First-principles data

We ran r2SCANh on orthorhombic Cd1 Se4 Si1 Zn1 (space group P222, #16) and found that its computed least direct gap is 2.50 eV, its density is 4.87 g/cm³ and its energy above competing phases is 43 meV/atom.

We ran r²SCAN on hexagonal Sc-Co-Sn compound ScCoSn (space group P$\bar{6}$2m, #189) and found that its bulk modulus is 108 GPa.

When half-Heusler YNiBi (100) (no spin) is calculated with r²SCAN (remark: may be polar), the surface energy is 1.21 J/m2.

We ran r²SCAN on orthorhombic As1 Be2 P1 (space group P2$_{1}$2$_{1}$2$_{1}$, #19) and found that its shear modulus is 78 GPa and its Young's modulus is 181 GPa.

When orthorhombic actinium tin oxide Ac$_{8}$Sn$_{4}$O$_{3}$ (space group Pmm2, #25) is calculated with r2SCAN+rVV10, the volume is 31.3 Å³/atom.

We ran r²SCAN on the (100) surface of chalcopyrite ZnSnAs2 (space group I-42d) and found that its surface energy is 0.71 J/m2.

We ran r²SCAN on orthorhombic strontium lanthanum carbide Sr$_{3}$La$_{4}$C$_{14}$ (510) (space group Immm, #71) and found that its work function is 2.32 eV.

We ran r²SCAN on monoclinic magnesium niobium nitride Mg$_{3}$Nb$_{2}$N$_{5}$ (space group C2/m, #12) and found that its density is 5.29 g/cm³, its energy above competing phases is 47 meV/atom, its cohesive energy is 5.42 eV/atom and its states at Fermi level is 0.14 per eV per atom.